Calculated properties

Sr2CdO2I2 (space group C2/m, monoclinic) (in the unit cell of Sr2ZnO2I2) was studied in RS-DDH, where its computed band-gap energy equals 4.75 eV.

Within DFT-HSE06, TiGeO4 (space group I-4m2, tetragonal) (in the unit cell of TiVO4) is found to have a computed minimum direct energy gap of 4.253 eV.

Within r2SCAN+SOC, Mg4La4Al3CdIn4 (space group P-43m, cubic) is found to have a volume of 25.4 Å^3/atom.

ordered Mg0.5Cd0.5S0.5Te0.5 (space group R3m, rhombohedral) was studied in MS1, where its formation energy from the elements equals -0.84 eV atom⁻¹.

Within r2SCAN+SOC, Sr4CaZn (space group P4/mmm, tetragonal) is found to have a DOS within ~0.2 eV of E_F of 1.157 states/eV per atom.

H-type La2Si2O7 (space group P-1) (+1.5% uniaxial strain along [010], other dimensions held) was studied in DFT-PBEsol, where its energy relative to the unstrained structure equals 1.492 meV atom⁻¹ and its axial stress under uniaxial loading (tensile positive) equals 2.402 GPa.

BaLi2HfSe4 (space group I-42m, tetragonal) was studied in DFT-r2SCAN, where its direction-averaged hole mass m_h (harmonic mean) equals 0.820 mₑ.

MgVF6 (space group C2/m) (C2/m order with 100% unlike pairs) was studied in DFT-HSE06, where its a-axis lattice constant equals 9.193 Å, its b lattice parameter equals 5.443 Å, its c-axis length equals 5.290 Å, its calculated density equals 2.898 g/cc and its mean NN distance equals 1.851 Å.

Within DFT-HSE06, CsKMoOF5 (space group Imm2, orthorhombic) ((010) biaxial strain, ε = +2%) is found to have a computed band-gap energy of 3.39 eV.

Within DFT-r2SCAN, Zr3Co8In (space group P3m1, trigonal) (ferromagnetic) is found to have a DOS within ~0.4 eV of E_F of 0.977 states/eV per atom, an electron spin polarization in an energy window around E_F of -43.70 % and a largest local magnetic moment (spin contribution) of 1.734 μ_B.

Within DFT-PBEsol, HfIn2F8 (space group C2/m) is found to have a volume of 17.6 Å^3/atom.

ordered InAs0.5P0.5 (space group Imm2, orthorhombic) was studied in DFT (LDA), where its DOS within ~0.4 eV of E_F equals 0.471 states/eV per atom.

Within DFT-PBEsol, RbNbP2O8 (space group C2/m, monoclinic) (remark: doubtful) is found to have an electron effective mass of 1.17 mₑ.

Within DFT-r2SCAN, KNaSr2Cl6 (space group R3) (-2.4% biaxial strain in the (10-10) plane, other dimensions held) is found to have an energy relative to the unstrained structure of 6.680 meV atom⁻¹ and a direction-averaged in-plane stress σ_ip (positive for tension) of -1.281 GPa.

Within r2SCAN+D3(BJ), ordered Al0.5Ga0.5S (space group Cm, monoclinic) (remark: doubtful) is found to have an electron effective mass of 0.48 mₑ.

ordered ZnP0.5Sb1.5 (space group Cmc2_1, orthorhombic) was studied in DFT-PBEsol, where its computed band-gap energy equals 0.00 eV.

Within DFT-r2SCAN, CeAg3As2 (space group P-3m1, trigonal) is found to have a DOS within ~0.2 eV of E_F of 1.530 states/eV per atom, an electron spin polarization in an energy window around E_F of 94.89 % and a largest local magnetic moment (spin contribution) of 0.837 μ_B.

InNbCl5 (space group Imma, orthorhombic) was studied in PET-MAD-S 1.6 (machine-learned potential), where its volume equals 33.1 Å^3/atom.

Within HSE06+D3, C34H16 (space group P2_1/c, monoclinic) ((001) biaxial strain, ε = -0.75%) is found to have an a-axis lattice constant of 11.43 Å, a b lattice parameter of 5.135 Å, a c-axis length of 15.76 Å, a calculated density of 1.524 g/cc, a mean NN distance of 1.197 Å and a minimum first-shell distance around C of 1.080 Å.

Within PET-OMAD-S (machine-learned potential), YAu3As2 (space group C2/m, monoclinic) (remark: without LO-TO splitting) is found to have a maximum zone-center phonon frequency (no LO-TO splitting) of 208 cm^-1.

Within PET-MAD-S 1.6+D3(BJ) (machine-learned potential), C6Al2Cl10N2Se4 (space group P-1) is found to have a K_0 of 12 GPa.

Within DFT-PBEsol, Sc3In3WO12 (space group R3) is found to have a direction-averaged hole mass m_h (harmonic mean) of 1.839 mₑ.

Within HLE17, monoclinic zirconia (space group P2_1/c, monoclinic) (applied [100]–[010] shear of +2.25%) is found to have an electron effective mass of 1.87 mₑ.

Within MACE-MPA-0+D3(BJ) (machine-learned potential), ordered Bi2Se1.5Te1.5 (space group R3m, rhombohedral) is found to have a volume of 31.2 Å^3/atom.

Within HSE06+D3, LiTaI6 (space group C2/m, monoclinic) is found to have a volume of 38.4 Å^3/atom.

CaNiGa6 (space group P4/mmm, tetragonal) was studied in DFT-PBEsol, where its formation energy from the elements equals -0.39 eV atom⁻¹.

V2Mo (space group P6_3/mmc, hexagonal) was studied in SevenNet-0 (machine-learned potential), where its C44 equals 35.34 GPa, its Poisson's ratio (Voigt–Reuss–Hill average) equals 0.443, its polycrystalline P-wave velocity equals 5.728 km s⁻¹, its v_t (polycrystal) equals 1.831 km s⁻¹ and its θ_D from elastic constants equals 256.3 K.

Within DFT-HSE06, Cs2SrS2O8 (space group R-3m, rhombohedral) is found to have a formation energy from the elements of -2.16 eV atom⁻¹.

Within SCAN+rVV10, PbCd3Te4 (space group R3m) (on the lattice of PbZn3Te4) is found to have a computed band-gap energy of 0.85 eV.

Within TM, Ag3ReF7 (space group Cm, monoclinic) is found to have a largest local magnetic moment (spin contribution) of 2.429 μ_B.

Fe2Ir4Pt3 (space group C2/m, monoclinic) was studied in HISS (remark: not the ground state), where its magnetic moment equals 1.06 μB/atom.

Within rMS-RPBEl, NiSi2P3 (space group Imm2) is found to have a DOS within ~0.2 eV of E_F of 0.218 states/eV per atom.